Compound	Symmetry	Method	Volume [Å³ per atom]
LaLuY2O6	Pm	r2SCAN	14.0